First-principles data

the reaction MoCpN(CO)* → MoCp(CO)* + N* on Mo(110) was studied in rev-vdW-DF2 (remark: this method puts whole depositions too far uphill; close to its periodic image, so may depend on the cell's size), where its surface reaction energy ΔE, each adsorbate in its own cell equals 0.50 eV.

Within optB88-vdW//r2SCAN+rVV10, the reaction HfCl4 → HfCl3* + Cl* (opening one of the surface's Si-O bonds) on a-SiO$_{2}$ (4.1 Si-CH$_{3}$/nm²) (1.45 nm² cell) (remark: not checked against measurements; may include the release of crowding strain; one patch of a glass that a learned potential made; the slab may have a lower form) is found to have an energy of the adsorbed products relative to the separated reactants of -1.54 eV.

Within r2SCAN+rVV10, the reaction BuCHCH2 → C6H11* + H* (by C-H scission; BuCHCH2 = 1-hexene) on clean Ru(0001) (1.01 nm² cell) (remark: not checked against measurements) is found to have an energy of the adsorbed products relative to the separated reactants of -2.54 eV.

The reaction [C4H7O]* + Hf(NMe2)4 → NMe2* + [C4H7O]Hf(NMe2)3* (Hf(NMe2)4 = tetrakis(dimethylamido)hafnium) at a full inhibitor layer of butanal (bound by butanal → C4H7O* + H*; 3.8 per nm²), less one molecule per cell, on bare C54-TiSi$_{2}$(001) slab (1.57 nm² cell) was studied in rev-vdW-DF2//r2SCAN+rVV10 (remark: not checked against measurements; the slab has a lower form), where its energy of the adsorbed products relative to the separated reactants equals -0.08 eV.

the ligand dissociation step Rh(acac)(CO)(ad) → acac(ad) + Rh(CO)(ad) on the (111) facet of Rh (acac: acetylacetonate) was studied in optB88-vdW//rev-vdW-DF2 (remark: this method puts whole depositions too far uphill), where its surface reaction energy ΔE, each adsorbate in its own cell equals 0.56 eV.

The reaction O-[C4H12NSi]* + HfCl4 → O-HfCl3* + [C4H12NSi]Cl at a full inhibitor layer of bis(dimethylamino)dimethylsilane (bound by SiMe2(NMe2)2 + H* → SiC4H12N* + C2H7N; 1.8 per nm²), less one molecule per cell, on amorphous Al$_{2}$O$_{3}$ with 7.2×10¹⁴ OH/cm² (1.11 nm² cell) was studied in r2SCAN+rVV10 (remark: not checked against measurements; one patch of a glass that a learned potential made; the slab has a lower form), where its energy of the adsorbed products relative to the separated reactants equals -0.92 eV and its ΔE$_{rxn}$ (separated reactants → separated products) equals 0.16 eV.

the reaction of Al(CH$_{3}$CH(CH$_{2}$)CH$_{3}$)3Cl* with RuCl(CO)$_{3}$* to form Al(CH$_{3}$CH(CH$_{2}$)CH$_{3}$)2Cl* and Ru(CH$_{3}$CH(CH$_{2}$)CH$_{3}$)Cl(CO)$_{3}$* on aluminum-terminated RuAl(100) was studied in rev-vdW-DF2 (remark: this method puts whole depositions too far uphill), where its surface reaction energy ΔE, each adsorbate in its own cell equals 0.35 eV.

The etch step (*Si)2(*SiH)GeH + H(g) → (*Si)(*SiH)GeH2 + *Si• (H• breaking the Ge-Si back bond, from the Ge side) on Si$_{0.5}$Ge$_{0.5}$(100) 2×1 with a single H bonded to each dimer atom (at a site where one Ge atom starts bonded to H at 1.54, Si at 2.40, Si at 2.41, Si at 2.44 Å, 1.22 nm² cell) was studied in HSE06-D3(BJ)//r2SCAN+rVV10 with a CCSD(T) cluster correction (remark: not checked against measurements; one random arrangement of the alloy), where its energy change from the separated reactants to the product equals -0.78 eV.

the reaction CH3NC* + O* → CH2NC* + OH* on Cu(111) was studied in RPBE//rev-vdW-DF2 (remark: not checked against measurements), where its surface reaction energy ΔE, each adsorbate in its own cell equals 0.27 eV.

Within r2SCAN+rVV10//rev-vdW-DF2, the reaction acac* + H2O* → Hacac* + OH* on Ni(111) (Hacac: acetylacetone (enol), acac: acetylacetonate) (remark: not checked against measurements) is found to have a surface reaction energy ΔE, each adsorbate in its own cell of -0.03 eV.

Within RPBE//rev-vdW-DF2, AlClI$_{2}$* → AlClI* + I* on Al/Co-terminated CoAl(110) (remark: this method puts whole depositions too far uphill; an adsorbate has partly split; a bond is so stretched that an adsorbate may be little more than its pieces) is found to have a surface reaction energy ΔE, each adsorbate in its own cell of -0.55 eV.

AlClF$_{2}$* → AlClF* + F* on Al/Ir-terminated IrAl(110) was studied in optB88-vdW//rev-vdW-DF2 (remark: this method puts whole depositions too far uphill), where its surface reaction energy ΔE, each adsorbate in its own cell equals 0.66 eV.

Within rev-vdW-DF2, SiHCH3(ads) → SiCH3(ads) + H(ads) on Si-terminated NbSi2(10-12) (remark: not checked against measurements) is found to have a surface reaction energy ΔE, each adsorbate in its own cell of -0.36 eV.

The reaction N-H* + WOCl4 → N-WOCl3* + HCl on amorphous Si3N4 with 4.3 NH2 and 4.3 NH per nm² (1.16 nm² cell) was studied in optB88-vdW//r2SCAN+rVV10 (remark: not checked against measurements; its edge-sharing tetrahedra may be unusually reactive; one patch of a glass that a learned potential made; the slab has a lower form), where its energy of the adsorbed products relative to the separated reactants equals -0.79 eV, its ΔE$_{rxn}$ (separated reactants → separated products) equals -0.47 eV, its ΔE$_{rxn}$ (separated reactants → separated products, surface annealed) equals -0.61 eV and its energy cost of desorbing the volatile by-product equals 0.32 eV.

The reaction O-H* + Hf(NMe2)4 → O-Hf(NMe2)3* + HNMe2 (Hf(NMe2)4 = tetrakis(dimethylamido)hafnium) at a full inhibitor layer of trichloro(propyl)silane (bound by Si(nPr)Cl3 + H* → SiC3H7Cl2* + HCl; 2.5 per nm²) on amorphous HfO2 with 6.7 OH per nm² (1.19 nm² cell) was studied in optB88-vdW//r2SCAN+rVV10 (remark: not checked against measurements; a surface atom is drawn up, over an unknown barrier; one patch of a glass that a learned potential made; other bonds change too), where its energy of the adsorbed products relative to the separated reactants equals -0.86 eV.

The reaction Hf(NO3)4 → Hf(NO3)3* + NO3* on Cu2O(100) with 5.6 bridging OH per nm² (a model of copper's native oxide) (1.43 nm² cell) was studied in r2SCAN+rVV10 (remark: not checked against measurements), where its ΔE$_{r}$ for forming the adsorbed products from the non-interacting reactants, with the surface annealed equals -1.82 eV.